First-principles data

amorphous In-Zn mixed oxide with a molar In-to-Zn ratio of 2:1, O atom (bonded to 3 In and 1 Zn; 3.12 Å from the defect) at an O vacancy holding one H (charge -1; as H on metal; the missing O was bonded to 3 In; nearest metals In at 1.7 Å, In at 2.3 Å, In at 2.5 Å, In at 3.0 Å and In at 3.0 Å); r²SCAN (remark: not checked against measurements; a learned potential made the glass; the structure isn't a minimum in HSE06; it may ionize in a larger cell; metals trap two of the electrons, and in HSE06 such forms are almost never as stable as charge +1; without the cell's charged background, about 0.2 eV higher per unit of positive charge; with the core hole its sign may differ); initial-state oxygen 1s core-electron binding energy minus its mean value in the film without defects -0.14 eV; initial-state O 1s core-level shift (CLS) from the same atom's binding energy in the pristine structure -0.15 eV
amorphous Ga-Zn mixed oxide with a molar Ga-to-Zn ratio of 5:1, O atom (bonded to 3 Ga; 3.21 Å from the defect) at interstitial H (charge +1; as a hydroxyl; nearest metals Ga at 2.3 Å, Zn at 2.3 Å, Ga at 2.7 Å, Ga at 3.0 Å and Ga at 3.6 Å); r²SCAN (remark: not checked against measurements; a learned potential made the glass; without the cell's charged background, about 0.2 eV higher per unit of positive charge; with the core hole its sign may differ); initial-state oxygen 1s core-electron binding energy minus its mean value in the film without defects 0.86 eV; initial-state O 1s core-level shift (CLS) from the same atom's binding energy in the pristine structure 0.20 eV
amorphous Ga-Zn mixed oxide with a molar Ga-to-Zn ratio of 1:1, O atom (bonded to 2 Ga and 2 Zn; 3.57 Å from the defect) at an O vacancy with one H 2.5 Å away (charge -1; as H on metal; the missing O was bonded to 1 Ga and 2 Zn; the metals nearest to the vacant site are Ga at 1.6 Å, Zn at 1.7 Å, Zn at 2.2 Å, Ga at 2.9 Å and Ga at 3.3 Å); r²SCAN (remark: not checked against measurements; a learned potential made the glass; metals trap two of the electrons; without the cell's charged background, about 0.2 eV higher per unit of positive charge; with the core hole its sign may differ); initial-state oxygen 1s core-electron binding energy minus its mean value in the film without defects -0.37 eV; initial-state O 1s core-level shift (CLS) from the same atom's binding energy in the pristine structure -0.20 eV
amorphous In-Ga-Zn oxide (In:Ga:Zn = 1:3:2), O atom (bonded to 2 In and 1 Ga; 3.39 Å from the defect) at an O vacancy (charge +2; the missing O was bonded to 1 In, 1 Ga and 2 Zn; nearest metals Ga at 2.0 Å, Zn at 2.1 Å, Zn at 2.5 Å, In at 2.7 Å and Ga at 3.5 Å); r²SCAN (remark: not checked against measurements; a learned potential made the glass; includes a lasting rearrangement of the glass; without the cell's charged background, about 0.2 eV higher per unit of positive charge; with the core hole its sign may differ); initial-state oxygen 1s core-electron binding energy minus its mean value in the film without defects -0.13 eV; initial-state O 1s core-level shift (CLS) from the same atom's binding energy in the pristine structure 0.42 eV
amorphous In-Ga mixed oxide with a molar In-to-Ga ratio of 2:1, O atom (bonded to 2 In and 1 Ga; to 3 In and 1 Ga without the defect; 3.81 Å from the defect) at interstitial H (charge +1; as a hydroxyl; nearest metals Ga at 2.3 Å, In at 2.4 Å, Ga at 2.6 Å, In at 3.0 Å and In at 3.4 Å); r²SCAN (remark: not checked against measurements; a learned potential made the glass; without the cell's charged background, about 0.2 eV higher per unit of positive charge; with the core hole its sign may differ); initial-state oxygen 1s core-electron binding energy minus its mean value in the film without defects 0.61 eV; initial-state O 1s core-level shift (CLS) from the same atom's binding energy in the pristine structure 0.04 eV
amorphous In-Ga-Zn oxide (In:Ga:Zn = 4:1:1), O atom (bonded to 2 In, 1 Ga and 1 Zn; 3.99 Å from the defect) at interstitial H (charge -1; as a hydroxyl; nearest metals Zn at 2.5 Å, In at 2.5 Å, In at 2.7 Å, In at 2.8 Å and In at 3.0 Å); r²SCAN (remark: not checked against measurements; a learned potential made the glass; metals trap two of the electrons, and in HSE06 such forms are almost never as stable as charge +1; includes a lasting rearrangement of the glass; without the cell's charged background, about 0.2 eV higher per unit of positive charge; with the core hole its sign may differ); initial-state oxygen 1s core-electron binding energy minus its mean value in the film without defects 0.60 eV; initial-state O 1s core-level shift (CLS) from the same atom's binding energy in the pristine structure 0.10 eV
amorphous Ga-Zn mixed oxide with a molar Ga-to-Zn ratio of 2:1, O atom (bonded to 2 Ga and 1 Zn; 3.66 Å from the defect) at an O vacancy holding one H (charge +1; as H on metal; the missing O was bonded to 3 Ga; nearest metals Ga at 1.6 Å, Ga at 2.7 Å, Ga at 3.2 Å, Ga at 3.4 Å and Zn at 3.4 Å); r²SCAN (remark: not checked against measurements; a learned potential made the glass; without the cell's charged background, about 0.2 eV higher per unit of positive charge; with the core hole its sign may differ); initial-state oxygen 1s core-electron binding energy minus its mean value in the film without defects -0.03 eV; initial-state O 1s core-level shift (CLS) from the same atom's binding energy in the pristine structure 0.13 eV
InGaZnO4 in a low-density amorphous state at 5.24 g/cm³, O atom (bonded to 2 In and 1 Zn; to 2 In and 2 Zn without the defect; 2.39 Å from the defect) at an O vacancy with one H 4.2 Å away (charge -1; as H on metal; the missing O was bonded to 2 In and 1 Zn; the metals nearest to the vacant site are In at 1.6 Å, In at 1.8 Å, Zn at 2.2 Å, Zn at 2.6 Å and In at 3.4 Å); r²SCAN (remark: not checked against measurements; a learned potential made the glass; metals trap two of the electrons, and in HSE06 such forms are almost never as stable as charge +1; without the cell's charged background, about 0.2 eV higher per unit of positive charge; with the core hole its sign may differ); initial-state oxygen 1s core-electron binding energy minus its mean value in the film without defects -0.32 eV; initial-state O 1s core-level shift (CLS) from the same atom's binding energy in the pristine structure -0.32 eV
amorphous In-Ga mixed oxide with a molar In-to-Ga ratio of 1:1, O atom (neighbours Ga at 1.88 Å (which has 4 O), Ga at 1.95 Å (5 O), In at 2.09 Å (5 O)), defect-free, melt-quenched sample 5; r²SCAN (remark: not checked against measurements; a learned potential made the glass); initial-state oxygen 1s core-electron binding energy minus its mean value in the film without defects 0.48 eV
amorphous In-Ga-Zn-O (In:Ga:Zn = 1:4:1), O atom (bonded to 2 Ga and 1 Zn; 2.97 Å from the defect) at an O vacancy (charge 0; the missing O was bonded to 1 In, 2 Ga and 1 Zn; nearest metals Ga at 1.5 Å, Zn at 1.8 Å, In at 2.3 Å, Ga at 2.8 Å and Zn at 3.1 Å); r²SCAN (remark: not checked against measurements; a learned potential made the glass; with the core hole its sign may differ); initial-state oxygen 1s core-electron binding energy minus its mean value in the film without defects 0.28 eV; initial-state O 1s core-level shift (CLS) from the same atom's binding energy in the pristine structure 0.19 eV
amorphous Ga2O3, O atom (bonded to 3 Ga; 3.19 Å from the defect) at an O vacancy with one H 2.3 Å away (charge -1; as H on metal; the missing O was bonded to 3 Ga; the metals nearest to the vacant site are Ga at 1.0 Å, Ga at 1.7 Å, Ga at 3.0 Å, Ga at 3.5 Å and Ga at 3.6 Å); r²SCAN (remark: not checked against measurements; a learned potential made the glass; metals trap two of the electrons; includes a lasting rearrangement of the glass; without the cell's charged background, about 0.2 eV higher per unit of positive charge; with the core hole its sign may differ); initial-state oxygen 1s core-electron binding energy minus its mean value in the film without defects 0.48 eV; initial-state O 1s core-level shift (CLS) from the same atom's binding energy in the pristine structure 0.04 eV
amorphous In-Ga oxide (In:Ga = 3:1), O atom (bonded to 4 In; 2.94 Å from the defect) at interstitial H (charge -1; as a hydroxyl; nearest metals In at 2.6 Å, In at 2.6 Å, In at 3.0 Å, In at 3.0 Å and Ga at 3.2 Å); r²SCAN (remark: not checked against measurements; a learned potential made the glass; it may ionize in a larger cell; metals trap two of the electrons, and in HSE06 such forms are almost never as stable as charge +1; includes a lasting rearrangement of the glass; without the cell's charged background, about 0.2 eV higher per unit of positive charge; with the core hole its sign may differ); initial-state oxygen 1s core-electron binding energy minus its mean value in the film without defects -0.45 eV; initial-state O 1s core-level shift (CLS) from the same atom's binding energy in the pristine structure -0.15 eV